DFT results

Compound & Functional & Remark & Valence offset (film less substrate) [eV] & Conduction offset (film less substrate) [eV] \\
\hline
monoclinic magnesium metavanadate (001) grown on titanium dioxide (101) [P4$_{2}$/mnm] & r2SCAN+rVV10 with HSE06 band edges & - & -1.53 & -0.921 \\
Pnma YAlO3(001) on Ia-3 Ho2O3(110) & r2SCAN+rVV10 with HSE06 band edges & 4f levels left out & -0.244 & 1.58 \\
cubic rubidium hexachloroplatinate (100) grown on rock-salt thulium nitride (100), lattice match 2 & r2SCAN+rVV10 with HSE06 band edges & 4f levels left out & -2.11 & -0.0276 \\
PbFCl-type calcium hydride bromide (001) grown on tetragonal copper gallium diselenide (110) & r2SCAN+rVV10 with HSE06 band edges & - & -1.86 & 1.93 \\
F-43m ZnTe(110) on Cmcm CaPtO3(110) & r2SCAN+rVV10 with HSE06 band edges & - & 0.449 & -0.626 \\
Pnma ThS2(001) on Cmc21 Ag2GeS3(100) & r2SCAN+rVV10 with HSE06 band edges & - & -0.0939 & -0.0667 \\
monoclinic arsenic telluride (100) grown on cubic calcium selenide (100) & r2SCAN+rVV10 with HSE06 band edges & - & 0.349 & -1.83 \\
orthorhombic molybdenum trioxide (100) grown on tetragonal HgCdTe$_{2}$(100) [zincblende (110)] & r2SCAN+rVV10 with HSE06 band edges & - & -3.35 & -0.577 \\